formula	symmetry	case	theory	remark	result
Ca$_8$In$_2$Sn	No. 12	-	DFT-r2SCAN	-	net μ$_{spin}$ (SOC) 0.83 μB per formula unit
Ag3ZrBr7	Cm	-	r2SCAN+rVV10	-	nearest-neighbour Zr–Br distance 2.51 Å; nearest-neighbour Ag–Br distance 2.61 Å
AuAg2Te2	C2/m, no. 12	-	r2SCAN+rVV10	-	orbital-resolved DOS at E$_F$ for Ag 4d (eV⁻¹ per Ag atom) 0.034; orbital-resolved DOS at E$_F$ for Au 5d (eV⁻¹ per Au atom) 0.17; orbital-resolved DOS at E$_F$ for Te 5s (eV⁻¹ per Te atom) 0.016; orbital-resolved DOS at E$_F$ for Te 5p (eV⁻¹ per Te atom) 0.39
CaPdAsO$_6$	No. 149	-	DFT-r2SCAN	-	D(E$_F$) 0.50 per eV per atom
C28H10F10	P-1	-	r2SCAN+rVV10 shifted to the HSE06 gap	-	long-wavelength refractive index 1.86; electronic contribution to the dielectric constant 3.46; n(589 nm) 1.98; Δn (long-wavelength limit) 0.794; birefringence value (Δn) at λ = 589 nm 1.009; energy at which direct absorption first reaches 1 per micrometre 3.23 eV
YRuIn	No. 189	-	DFT-r2SCAN	metallic, and in good metals electrons carry most of the heat	B/G ratio 4.29; compressional wave velocity 4.20 km/s; transverse wave speed c$_T$ 1.77 km/s; average sound speed v$_{avg}$ 2.00 km/s; θ$_D$ 216 K; minimum phonon thermal conductivity 0.56 W/m-K
C$_6$H$_{10}$Br$_4$FeN$_2$	No. 11	-	r2SCAN+rVV10	-	electron effective mass m* 9.10 m₀
HgZn(AsO4)(OH)	Pnma	-	DFT-r2SCAN	-	Zn-site V$_{zz}$ 3.45 ×10²¹ V/m²; EFG asymmetry parameter η at the Zn site 0.91; magnitude of e²qQ/h at the Zn site 10.2 MHz; highest ν$_{NQR}$(Zn) 2.73 MHz; H-site V$_{zz}$ 3.74 ×10²¹ V/m²; EFG asymmetry parameter η at the H site 0.03
ScAuIn	No. 194	-	DFT-r2SCAN	-	n(Sc 3d) per atom summed over filled states 1.9; band center ε_3d − E$_F$ of occupied Sc states -2.35 eV; n(Au 5d) per atom summed over filled states 9.6; band center ε_5d − E$_F$ of occupied Au states -5.30 eV; n(In 5s) per atom summed over filled states 1.2; band center ε_5s − E$_F$ of occupied In states -6.06 eV
Sc$_2$GaSn	No. 11	119Sn Mössbauer resonance	DFT-r2SCAN	-	Sn isomer shift relative to CaSnO$_3$ or SnO$_2$ 1.81 mm/s; quadrupole splitting (QS) at the Sn site 0.71 mm/s; Sn-site V$_{zz}$ -8.11 ×10²¹ V/m²; EFG asymmetry parameter η at the Sn site 0.55
Ba$_3$Pd$_4$Ga$_4$	No. 217	-	DFT-r2SCAN	-	dip position in the reflection spectrum 550 nm; dip reflectance 41 %
K$_2$NiPd$_2$O$_6$	No. 12	-	DFT-HSE06	-	calculated direct band gap 2.82 eV
La$_3$Cu$_4$Zn$_7$	No. 12	-	DFT-r2SCAN	-	D(E$_F$) 0.49 per eV per atom
UPa3Li3Se8	R-3m, no. 166	-	DFT-r2SCAN	-	Li-site V$_{zz}$ 0.01 ×10²¹ V/m²
SrLaMnNbO$_6$	No. 7	-	r2SCAN+U	-	n(La 5d) per atom summed over filled states 1.2; centroid of the occupied La 5d PDOS (E$_{VBM}$ = 0) -3.97 eV; n(La 4f) per atom summed over filled states 0.2; centroid of the occupied La 4f PDOS (E$_{VBM}$ = 0) -2.98 eV; n(Mn 3d) per atom summed over filled states 5.2; centroid of the occupied Mn 3d PDOS (E$_{VBM}$ = 0) -2.37 eV
AuNb2N	Cmcm, no. 63	-	DFT-r2SCAN	-	mean net atomic charge of Nb from Bader analysis 1.36 e; mean net atomic charge of Au from Bader analysis -0.97 e; mean net atomic charge of N from Bader analysis -1.75 e